Calculated properties

TiMo2Pt (F-43m)
functional: MACE-MPA-0 (machine-learned potential)
lowest optical phonon at the zone centre (negative if imaginary): 133.7 cm⁻¹